At the r²SCAN+rVV10 level, HfCp2Me2 adsorbed on bare Cu(111) (not dissociated, surface concentration 1.14E14 cm-2) shows a minimum H-Cu distance between adsorbate H and surface Cu of 1.97 angstrom, a largest change in Hf–C bond distance upon adsorption of 0.032 angstrom and a largest change in C–H bond distance upon adsorption of 0.021 angstrom.